Computed values

GaN, H in an interstitial position, at the chemical potential limit most favorable to the defect by r2SCAN with HSE06 band edges -> formation energy in the +1 charge state with the Fermi level at the valence band maximum 0.31 eV, formation energy in the -1 charge state with the Fermi level at the valence band maximum 5.68 eV
ScGdS3(121) slab [Pnma, #62], S-terminated, with 2 S beneath by r²SCAN -> outward displacement of the outermost S atoms relative to the slab centre -0.09 Å
Al3CoMn2(100) slab [P4/mmm, #123], terminated by a half-occupied layer of Mn2Co, with 3 Al beneath by r²SCAN -> workfunction 4.13 eV
Be2PN3 [Cmc21, #36], Sc at the Be position by r2SCAN with HSE06 band edges (remark: further charges may be stable) -> E_ZPL (hole capture, initial charge -1) 5.09 eV, Franck-Condon shift dFC for capture of a hole by a center of charge -1 1.75 eV, average phonon energy ⟨ħω⟩ for hole trapping at a defect of charge -1 78 meV, lower-bound estimate of the Huang–Rhys parameter S for hole trapping in charge state -1 22.5, classical activation barrier to radiationless hole capture at a centre of charge -1 1.60 eV, emission peak energy for radiative hole capture in charge state -1 3.34 eV
Ca10Si6F [I-42m], (112) surface, ending in Ca2F over Ca and 2 Ca by r²SCAN -> workfunction 2.04 eV
Ca2HfO4 [Pbam], self-trapped electron by r²SCAN -> polaron self-trapping energy 0.07 eV, energy level below the conduction band minimum 0.79 eV, energy cost of the lattice distortion 0.72 eV
La3Ir0.875Nb0.125O7 [Cmcm, #63], random solid solution by r²SCAN -> mixing energy -2.9 meV per atom, regular-solution coefficient of the mixing energy -0.297 eV per shared site, density 7.31 g/cm³, relative volume of mixing ΔV_mix/V_Vegard 0.5 %
ZnMgSe2 [Cm, #8], Se self-interstitial, at the chemical potential limit most favorable to the defect by r2SCAN+rVV10 with HSE06 band edges -> formation energy in the +3 charge state with the Fermi level at the valence band maximum 1.61 eV, formation energy in the +2 charge state with the Fermi level at the valence band maximum 1.20 eV, formation energy in the +1 charge state with the Fermi level at the valence band maximum 1.40 eV, formation energy in the 0 charge state with the Fermi level at the valence band maximum 1.70 eV, formation energy in the -1 charge state with the Fermi level at the valence band maximum 4.64 eV, formation energy in the -2 charge state with the Fermi level at the valence band maximum 7.29 eV
HgGeSe(100) slab [C2/m, #12], Hg-terminated, with Hg beneath by r2SCAN+rVV10 -> workfunction 4.28 eV
DyCoIn5 [P4/mmm], (001) surface, ending in 2 In over Co and, on the other side, ending in DyIn over 2 In by r²SCAN -> average surface formation energy 0.92 J m-2, isotropic part of the mean tensile surface stress 1.7 N/m
Sc5SiS4(110) slab [I4/m, #87], ScS-terminated, with ScS and ScSi beneath by r²SCAN -> average surface stress (fxx + fyy)/2 (positive in tension) 0.7 N/m
BiSrS2F [P4/nmm, #129], Li at the Sr position, at the chemical potential limit most favorable to the defect by r2SCAN+rVV10 with HSE06 band edges (remark: further charges may be stable; By its imaginary polar vibration the perfect crystal would distort at 0 K, and these numbers are for the undistorted form) -> formation energy with the Fermi level at midgap 1.49 eV